Q: What does r²SCAN+rVV10 give for the reaction Si-O + H2S → Si-SH + H-O of one molecule with one Si-O bond in amorphous carbon-doped silicon oxide (SiCOH) with a methyl/Si molar ratio of two thirds (represented by Si27C18O45H54) (at a typical Si–O–Si linkage of 148°, breaking bond 1.63 Å, target Si bonded to 3 O and 1 C, leaving O to 2 Si) (remark: this method missed its lab check on reaction energies; the glass is a bond-switching model)?
A: The ΔG of reaction at 25 °C, 1 bar per gas is 1.31 eV, the ΔG of reaction at 400 °C, 1 bar per gas is 1.91 eV and the ΔG of reaction at 900 °C, 1 bar per gas is 2.66 eV.

Q: What does transition-state theory on rev-vdW-DF2//r²SCAN+rVV10 give for the reaction O-H* + SiH2Me2 → O-SiHMe2* + H2 (first ligand exchange) on a-SiO2 at a surface coverage of 4.1 OH/nm² (calculated in a cell of 1.45 square nanometers) (remark: r2SCAN+rVV10 missed its lab check on barriers; one patch of a glass that a learned potential made)?
A: The log10 reaction rate (s⁻¹ per free site, from the gas, 1 Torr, 100 °C) is -9.5, the log10 reaction rate (s⁻¹ per free site, from the gas, 1 Torr, 200 °C) is -7.2, the log10 reaction rate (s⁻¹ per free site, from the gas, 1 Torr, 300 °C) is -5.7, the log10 reaction rate (s⁻¹ per free site, from the gas, 1 Torr, 400 °C) is -4.6, the common logarithm of the rate coefficient in s⁻¹ for reaction from the adsorbed state at T = 100 °C is -6.1 and the common logarithm of the rate coefficient in s⁻¹ for reaction from the adsorbed state at T = 200 °C is -2.3.

Q: What does B3LYP-D4/C-PCM give for the third intermediate in the aqueous oxidation of the Ge-Si bond of Ge(SiH3)(OH)2-SiH3 (a cluster model of SiGe) by H2O2 with F⁻ (3 further explicit waters, etchant at 1 mol/L, its parts already together, multistep oxidation; at this point: with the bond broken and nothing in its place)?
A: The internuclear distance of the scissile Ge–Si bond to the leaving group is 5.424 Å.

Q: What does harmonic transition-state theory on rev-vdW-DF2 give for the reaction Al(CH3CH(CH2)CH3)(EtCp)* → Al(CH3CH(CH2)CH3)* + (EtCp)* on Al/Co-terminated CoAl(110) (remark: this method missed its lab check on barriers)?
A: The log10 of the backward rate constant in site⁻¹ s⁻¹ at 300 °C and unit coverages is 8.4.

Q: What does DFT-r2SCAN give for an O atom (bonded to 3 Hf at 2.08 to 2.27 Å; 2.3 Å from the defect's centre; 4.7 Å into the monoclinic HfO2(010) from the electrode's outer plane) at an O vacancy (4.3 Å into the monoclinic HfO2(010) from the electrode's outer plane) in a stack of TiN(001)/m-HfO2(010)/TiN(001) stack with 3.7 extra O atoms per nm² (remark: one small model of the interface; includes a wider rearrangement of the stack)?
A: The Bader partial charge q of oxygen (ground state) is -1.37 e and the number of extra electrons on the core-ionised atom in bands within approximately 1 eV of the Fermi level is 0.01.

Q: What does transition-state theory on optB88-vdW//r²SCAN+rVV10 give for the reaction [C4H7O]* + Ru(tmm)(CO)3 → [C4H7O]Ru(tmm)(CO)2* + CO (Ru(tmm)(CO)3 = tricarbonyl(trimethylenemethane)ruthenium) at a full inhibitor layer of butanal (bound by butanal → C4H7O* + ½ H2; 5.9 per nm²), less one molecule per cell, on Mo(110) (clean surface) (supercell area 1.54 nm², p_gas = 10 Pa) (remark: not checked against measurements; from a constrained structure, not a true saddle; the final products' energy is unknown; with estimated vibrations)?
A: The log10 of the net turnover frequency in s⁻¹ at 150 °C, neglecting competing reactions is -27.3, the log10 of the net turnover frequency in s⁻¹ at 250 °C, neglecting competing reactions is -22.7 and the log10 of the net turnover frequency in s⁻¹ at 350 °C, neglecting competing reactions is -19.5.

Task: estimate the transition-state theory on HSE06-D3(BJ)//r²SCAN+rVV10 result for the reaction N-H* + Ge2H6 → N-GeH2(GeH3)* + H2 on a-Si2N2O with NH2, OH and NH surface densities of 1.7, 3.4 and 3.4 nm⁻² (supercell area 1.18 nm², p_gas = 10 Pa) (remark: r2SCAN+rVV10 missed its lab check on sticking probabilities; its edge-sharing tetrahedra may be unusually reactive; one patch of a glass that a learned potential made; the slab has a lower form; with estimated vibrations).
Answer: log10 of the net turnover frequency in s⁻¹ at 150 °C, neglecting competing reactions -16.1, log10 of the net turnover frequency in s⁻¹ at 250 °C, neglecting competing reactions -13.2, log10 of the net turnover frequency in s⁻¹ at 350 °C, neglecting competing reactions -11.2 and log10 of the net turnover frequency in s⁻¹ at 450 °C, neglecting competing reactions -9.7

Task: estimate the RPBE on rescaled r²SCAN geometries result for cleavage along a (0001) plane doped with Sc at Ru sites in Ru in P63/mmc, No. 194 (Sc areal density 3.95 nm⁻², i.e. 1 per 4 in-plane primitive cells, uncharged cell, interlayer spacing 2.13 Å at the cut) (remark: the same calculation in r2SCAN missed its lab check).
Answer: change in relaxed ideal work of fracture per Sc atom (energy at the new surface minus that in the bulk, negative if embrittling) -1.11 eV and relaxed (W_sep − W_sep,pure)/W_sep,pure -14.0 %

Task: estimate the LDA on PBEsol geometries result for amorphous Ta48Si12N40 (melt-quenched) (remark: a learned potential made the glass).
Answer: total DOS per atom at the Fermi energy 0.36 states/(eV atom)

Task: estimate the CCSD(T)//ωB97X-D3(BJ) result for cleavage of the TiO–Br bond in gas-phase TiOBr (remark: not checked against measurements; some of this molecule's thresholds have a large triples correction).
Answer: bond cleavage energy at 0 K 4.02 eV

Task: estimate the DFT-r2SCAN result for H_i defect in amorphous In-Ga-Zn oxide, cation ratio In:Ga:Zn = 1:2:1 (charge +1, hydroxyl configuration, O coordinated to Ga at 1.89 Å and Zn at 2.00 Å, second-nearest O to H at 2.12 Å) (remark: a learned potential made the glass; this method's wavenumbers just missed their lab check).
Answer: harmonic O-H stretching frequency 3538 cm-1, oxygen–hydrogen bond length 0.976 Å and Bader charge of H 0.61 e

Q: What does r²SCAN + harmonic transition-state theory give for dangling bond on a silicon atom with two Si and one O nearest neighbors, in the vicinity of the interface of the Si(001)/SiO2/HfO2 stack (0.5 Å into the Si from interface 4, the lower (001) face of Si against SiO2, total charge 0, reaction: Si-H + H′2 → Si-H′ + HH′) (remark: one path at one site in one model; the reactants have a lower arrangement; only H's modes are counted; no tunnelling; the same calculation in HSE06 missed its lab check)?
A: The forward H/D kinetic isotope effect at 125 °C is 2.5 and the forward H/D kinetic isotope effect at 400 °C is 2.2.